First-principles data

Calculations on a 2D form of Ta2NiS6 with DFT-PBEsol yield a workfunction of 5.6 eV.